Calculated properties

| Compound | Symmetry | Case | Theory | Energy difference ΔE with respect to the unstrained lattice [meV atom⁻¹] | Tension-positive uniaxial stress [GPa] |
|---|---|---|---|---|---|
| zinc-blende boron phosphide | No. 216 | under uniaxial strain of +0.5% in the [111] direction | PBE+D3(BJ) | 0.355 | 2.097 |